Computed values

compound & symmetry & case & theory & remark & result \\
\hline
periodic bulk crystal of Ga2O3 & C2/m & etch reaction 1/2 Ga2O3(s) + 3 HCOOH(g) → Ga(HCOO)3(g) + 1.5 H2O(g) & r²SCAN+rVV10 & - & overall reaction energy per atom removed 0.48 eV \\
bilayer of GaSe-type In2SSe (Se-In-In-S from the bottom) on InSe in AbbA BaaB stacking & - & atomic planes listed from the bottom, A/B/C for anions, layers strained to share one in-plane unit cell & r²SCAN+rVV10 & not checked against measurements & interlayer spacing between the facing atomic planes 3.177 Å; electrostatic potential step (vacuum above minus below) -174.4 mV; interlayer shear mode of rigid layers 12.3 cm-1; interlayer breathing mode of rigid layers 24.1 cm-1; electron transfer from the lower layer to the upper 0.12 ×10¹² cm⁻² \\